Calculated properties

We ran DFT-r2SCAN on a C dangling bond (backed by three Si) with added Cl near the interface of Al2O3 on 4H-SiC(0001) (1.1 Å into the 4H-SiC from interface 2, the C face, (000-1), of 4H-SiC against Al2O3) (remark: one site in one model; the site was built around H, so may be tight; a lower structure may be missing; the passivant also bonds to other atoms; not checked against measurements) and found that its chlorine binding energy (positive when bound, relative to the free atom) for a charge-conserving reaction at q = 0 is 0.30 eV.